Simulation summary

1. Ti2FeNi9 (P4/mmm): DFT-PBEsol elastic constant C13 172.0 GPa, elastic constant C33 311.8 GPa, elastic constant C44 145.2 GPa, largest spin moment on one atom 3.018 μB, Poisson's ratio (Hill average) 0.286, longitudinal speed of sound in a polycrystal 6.531 km/s
2. MnP-type PdSi (Pnma): optPBE-vdW computed band gap 0.00 eV [experiment: band gap 0 eV (B31, a metal, no gap)]
3. S₄Se₂V₂W (P3m1, No. 156): BEEF-vdW energy of formation -0.76 eV per atom
4. Al₄CdMgY₆ (P4/mmm, No. 123): MS-PBEl (remark: doubtful: it includes the strain energy of another functional's geometry) energy of formation -0.38 eV per atom
5. Pd₃S₈Ta₂ (P3̄m1, No. 164): HSE06+D3(BJ) (remark: doubtful) hole mass (harmonic mean over directions) 1.723 m_e
6. BaCu2InSe3S (Cm), -4.5% uniaxial strain along [010]: vdW-DF-C09 density of states within about 0.2 eV of the Fermi level 0.420 states/eV per atom
7. Cd₂P₂Ra (P3̄m1, No. 164): TM energy of formation -0.52 eV per atom
8. GeNi₄TiZn₂ (P4/mmm, No. 123), P4/mmm order with 33% unlike pairs: DFT-PBEsol computed band gap 0.00 eV
9. Al₃GaLa₂Pd₄ (P4̄m2, No. 115): AM05 energy of formation -0.82 eV per atom
10. HSScSe (Cmc2₁, No. 36), +2% biaxial strain in the (010) plane: HSE06+D3(BJ) onset of strong absorption (10 per μm) 3.140 eV, reflectance at 589 nm 18.14 %, refractive index at 589 nm 2.484, extinction coefficient at 589 nm 0.000, refractive index at 193 nm 1.724, extinction coefficient at 193 nm 1.399
11. HgSeTeZn (P3m1, No. 156): BEEF-vdW energy of formation -0.29 eV per atom
12. Nb₈Si (I4/mmm, No. 139): DFT-r2SCAN density 8.137 g/cm³, mean distance to the nearest neighbour 2.781 Å, lattice constant a 9.619 Å, lattice constant c 3.402 Å, mean distance from the Nb site to its 12 nearest neighbours 2.968 Å